Formula	Case	Method	Remark	Result
amorphous Al2O3 with 7.2 OH per nm²	bis(ethylcyclopentadienyl)ruthenium adsorbed on a full inhibitor layer of ethanol (bound by EtOH + OH* → C2H5O* + H2O; 5.4 per nm²), 1.11 nm² cell	transition-state theory on ωB97M-V//r2SCAN+rVV10	not checked against measurements; one patch of a glass that a learned potential made; the slab has a lower form; with estimated vibrations	molecular desorption activation energy from the local Arrhenius slope at 250 °C 0.79 eV; log10[k$_{des}$,mol (s⁻¹)] at 150 °C 8.8; log10[k$_{des}$,mol (s⁻¹)] at 250 °C 10.6; log10[k$_{des}$,mol (s⁻¹)] at 350 °C 11.9
a-SiO$_2$ (4.1 OH/nm²)	dimethylbis(methylcyclopentadienyl)hafnium adsorbed on a full inhibitor layer of bis(dimethylamino)dimethylsilane (bound by SiMe2(NMe2)2 + H* → SiC4H12N* + C2H7N; 2.1 per nm²), less one molecule per cell,, lateral cell area: 1.45 nm²	transition-state theory on rev-vdW-DF2//r2SCAN+rVV10	not checked against measurements; one patch of a glass that a learned potential made; the reference layer relaxed to a lower form; the slab has a lower form; with estimated vibrations	molecular desorption activation energy from the local Arrhenius slope at 250 °C 0.69 eV; log10[k$_{des}$,mol (s⁻¹)] at 150 °C 10.2; log10[k$_{des}$,mol (s⁻¹)] at 250 °C 11.8; log10[k$_{des}$,mol (s⁻¹)] at 350 °C 12.8
clean W(110) surface	WOCl4 adsorbed on a full inhibitor layer of butanethiol (bound by BuSH → C4H9* + S* + ½ H2; 2.7 per nm²), lateral cell area: 1.48 nm²	transition-state theory on r2SCAN+rVV10	not checked against measurements; each molecule is taken to wait as the bound ion; the adsorbed precursor is ionized, so this holds only at about one per cell; with estimated vibrations	molecular desorption activation energy from the local Arrhenius slope at 400 °C 1.47 eV; log10 of the desorption prefactor of the molecularly adsorbed species in s⁻¹ at 400 °C 16.7; log10[k$_{des}$,mol (s⁻¹)] at 250 °C 2.5; log10[k$_{des}$,mol (s⁻¹)] at 400 °C 5.7; log10[k$_{des}$,mol (s⁻¹)] at 550 °C 7.7
amorphous Si$_3$N$_4$ with surface densities of 4.3 NH$_2$ and 4.3 NH per nm²	H2 adsorbed on a full inhibitor layer of acetic acid (bound by AcOH + NH2* → C2H3O2* + NH3; 4.3 per nm²), lateral cell area: 1.16 nm²	transition-state theory on HSE06-D3(BJ)//r2SCAN+rVV10	r2SCAN+rVV10 missed its lab check on layers' densities and losses; one patch of a glass that a learned potential made; the slab has a lower form	molecular desorption activation energy from the local Arrhenius slope at 250 °C 0.01 eV; log10[k$_{des}$,mol (s⁻¹)] at 150 °C 12.5; log10[k$_{des}$,mol (s⁻¹)] at 250 °C 12.5; log10[k$_{des}$,mol (s⁻¹)] at 350 °C 12.5; log10[k$_{des}$,mol (s⁻¹)] at 450 °C 12.5